Computed values

CaMg₂Cu₂Ge₂ (space group R3̄m); r2SCAN; average volume per atom: 18.5 Å^3/atom
Ti4FeIr5 (space group P4/mmm); r2SCAN; plasma energy: 4.52 eV; √⟨v_F²⟩: 3.90 ×10⁵ m/s; ρλ: 9.89 ×10⁻¹⁶ Ω m²; minimum plasma energy ħω_p: 2.31 eV; largest intraband plasma frequency: 5.29 eV; product of resistivity and electron mean free path along the most favourable axis: 7.36 ×10⁻¹⁶ Ω m²
Ge2SiAs3 (space group C2/m); r2SCAN+rVV10; calculated slope of the minimum direct gap vs. ln(V/V0): 4.59 eV; K: 22.7 GPa
NbVCo2 (space group P4/mmm); r2SCAN; Re εr at 633 nm wavelength: 13; imaginary permittivity ε″ at 633 nm: 24
Pb3Al2F12 (space group P21/c); r2SCAN shifted to the HSE06 gap; refractive index n (λ → ∞): 1.67; optical permittivity ε_opt: 2.78; refractive index at a wavelength of 589 nm: 1.69; long-wavelength birefringence: 0.011; Δn at 589 nm: 0.011; Abbe number (νd): 49
Ba2Pt4Bi3Sb (space group P-4m2); r2SCAN+rVV10; density of states at the Fermi level with spin-orbit coupling: 0.55 per eV per atom
AuSb (space group Fm-3m); r2SCAN; unscreened intraband plasma energy: 9.95 eV; energy of the lowest-lying plasmon: 9.60 eV; −Re(ε)/Im(ε) at a wavelength of 633 nm: 1.3; solar-weighted absorptance of an optically thick sample: 16 %; daylight transmission at 10 nm thickness: 17 %; average interband ε₂ between 800 and 2500 nm: 25
orthorhombic perovskite caesium calcium iodide; r2SCAN; r²SCAN energy gap without spin-orbit interaction: 4.44 eV
BiTe₂ (space group C2/m); r2SCAN+rVV10; incompressibility: 24 GPa
NaLi2GaSb2 (space group Pmc21); r2SCAN; formation energy from the elements: -0.52 eV atom⁻¹
CuZn3Al12 (space group P4/mmm); r2SCAN; electronic DOS at the Fermi energy: 0.36 per eV per atom
LaCoP (space group I4₁md); r2SCAN; formation energy from the elements: -1.02 eV atom⁻¹
Ti8NiCu3 (space group P4/mmm); r2SCAN; magnetic moment per atom: 0.00 Bohr magnetons per atom
Ag8InGa4 (space group C2/m); r2SCAN; average QTAIM charge of Ag: -0.12 e; average QTAIM charge of In: 0.32 e; average QTAIM charge of Ga: 0.17 e
Na3Nd(BO3)2 (space group P21/c); r2SCAN shifted to the HSE06 gap; n at 589 nm along the indicatrix axis 61° from the crystallographic c axis: 1.64; nb(589 nm): 1.66; refractive index at 589 nm for light polarized at 28° to a: 1.67
C₈H₈N₂O₂S₄Zn (space group P1̄); r2SCAN+rVV10; energy separation between the two highest valence bands: 0.00 eV
Hf₃Rh₂CuZn₃ (space group P6̄2m); r2SCAN; average QTAIM charge of Hf: 1.63 e; average QTAIM charge of Rh: -1.72 e; average QTAIM charge of Cu: -0.72 e; average QTAIM charge of Zn: -0.24 e
Nb₂V₃B₆ (space group Cmmm); r2SCAN; B–B nearest-neighbor distance: 1.71 Å; shortest V–B distance: 2.29 Å; shortest Nb–B distance: 2.33 Å
Tl₃Y₂CrSe₆ (space group C2/m); r2SCAN+rVV10; n(Tl 6s) per atom summed over filled states: 1.9; centre of gravity of the occupied Tl 6s states with respect to the top of the valence band: -5.22 eV; n(Tl 6p) per atom summed over filled states: 1.0; n(Y 4d) per atom summed over filled states: 1.8; n(Cr 3d) per atom summed over filled states: 4.7; centre of gravity of the occupied Cr 3d states with respect to the top of the valence band: -2.70 eV
Pt₆Zn₈Ga (space group R3̄); r2SCAN; n(Ga 4p) per atom summed over filled states: 2.5; occupied Ga 4p band centre relative to EF: -4.46 eV
KCd₂Zn₂P₃ (space group R3̄m); r2SCAN; band gap pressure coefficient: 76.2 meV/GPa; calculated volume deformation potential of the band gap aV: -3.76 eV; calculated slope of the minimum direct gap vs. ln(V/V0): -3.76 eV; K: 49.4 GPa
Hf₆AuGa (space group Pm3̄); r2SCAN; electronic DOS at the Fermi energy: 0.85 per eV per atom
Sc₇Au₂S₂ (space group Imm2); r2SCAN; incompressibility: 89 GPa
La3NiPt (space group P21/m); r2SCAN; magnetic moment per atom: 0.02 Bohr magnetons per atom